Simulation summary

When the band of the Si-O stretch of O bonded to Hf and Si (the higher in wavenumber of 2 such; one mode per cell) at the reacting site before the step O-H* + (O)2Hf(C5H5)(NMe2)* → (O)3Hf(C5H5)* + HNMe2 (earlier: HfCp(NMe2)3 binds at O-H and loses NMe2 as HNMe2, then the grafted group loses NMe2 as HNMe2 to another O-H) on SiO₂ (amorphous, surface OH: 4.1 nm⁻²) (1.5 nm² supercell) is calculated with PBEsol (remark: not checked against measurements; one small patch, and a learned potential made the glass; rough, from few k-points), the in-plane IR intensity per cell (x + y) is 64 km/mol.